DFT results

Formula & Case & Functional & Remark & Result \\
\hline
a-SiO$_{2}$ surface at a coverage of 4.1 Si-CH$_{3}$ nm⁻² & etch step (*O)2Si(CH3)2 + HF(g) + H2O(g) → (*O)SiF(CH3)2 + *OH + H2O(g) (HF breaking the Si-O back bond, with H2O as the proton's relay), at the Si that starts bonded to O at 1.64, O at 1.65, C at 1.84 and C at 1.85 Å, whose 1.65 Å bond breaks, 1.45 nm² cell & rev-vdW-DF2//r2SCAN+rVV10 & not checked against measurements; a lower adsorbed state, with the proton already passed, may exist; one patch of a glass that a learned potential made; one site of one small amorphous model & simultaneous adsorption energy of both reactant molecules (below zero when bound) -1.07 eV \\
NH$_{2}$/NH-terminated amorphous Si$_{3}$N$_{4}$ (4.3 NH$_{2}$/nm², 4.3 NH/nm²) & tricarbonyl(trimethylenemethane)ruthenium adsorbed on a full inhibitor layer of benzoic acid (bound by PhCOOH + NH2* → C7H5O2* + NH3; 4.3 per nm²), less one molecule per cell,, 1.16 nm² cell, gas at 10 Pa & transition-state theory on r2SCAN+rVV10 & not checked against measurements; one patch of a glass that a learned potential made; the slab has a lower form; with estimated vibrations & log10 θ$_{eq}$ of the intact molecule at 250 °C, neglecting reactions -8.9 \\
a-InGaZnO$_{4}$ obtained at a quenching rate of 270 K ps⁻¹ & O atom (bonded to 2 In and 2 Zn at 2.07 to 2.19 Å), defect-free, quenched sample 2 & r2SCAN with semicore states & such values missed their lab check; a learned potential made the glass & ¹⁷O NMR quadrupolar coupling parameter C_Q 3.19 MHz \\
TiBr$_{2}$* → TiBr* + Br* on the Si-terminated C54-TiSi$_{2}$(111) surface & - & r2SCAN+rVV10//rev-vdW-DF2 & the same calculation in rev-vdW-DF2 missed its lab check & E$_{TS}$ − E$_{IS}$, with the adsorbed reactant as initial state 0.39 eV \\
P2O5-SiO2 glass with an atomic ratio Si:P of 8:1 (model composition Si$_{32}$P$_{4}$O$_{74}$) & reaction Si-O + HF → Si-F + H-O of one molecule with one Si-O bond, at one 1.62 Å bond picked as typical, with the attacked Si bonded to 4 O, and the leaving O to 2 Si at an angle of 148° to the bond & r2SCAN+rVV10 & not checked against measurements; the glass is a bond-switching model & energy of the unreacted molecule adjacent to the bond vs. the isolated molecule and guest-free glass -0.36 eV \\
F-covered AlN(10$\bar{1}$0) at a coverage of 19.4 F atoms/nm², starting from the clean surface & 0.93 nm² cell & r2SCAN+rVV10 & a rebuilt layer, which a real surface needn't reach & highest occupied state of the slab's upper half relative to the vacuum level -7.02 eV; LUMO energy of the top half of the slab with respect to the vacuum level -3.76 eV \\
gaseous SnMe(SiH3) & name: methyl(silyl)tin & ωB97X-D3(BJ) & - & Hirshfeld charge of the tin atom 0.28 e; Hirshfeld charge on the CH₃ ligand -0.15 e; Hirshfeld charge on SiH3 -0.12 e \\
amorphous multicomponent oxide with In, Ga and Zn cations in a mole ratio of 2:3:1 & In atom (neighbours O at 2.08, 2.16, 2.21, 2.21, 2.22 and 2.22 Å; nearest metal In at 3.28 Å; 2.65 Å from the defect) at interstitial H (charge +1; as a hydroxyl; nearest metals Ga at 2.4 Å, In at 2.6 Å, In at 2.9 Å, Zn at 3.0 Å and Ga at 3.1 Å) & DFT-r2SCAN & not checked against measurements; a learned potential made the glass; includes a lasting rearrangement of the glass; without the cell's charged background, about 0.2 eV higher per unit of positive charge; with the core hole its sign may differ & initial-state In 1s core-level binding energy shift relative to the In average in the defect-free film -0.25 eV; initial-state ΔBE(In 1s) vs. the same atom without the defect 0.44 eV \\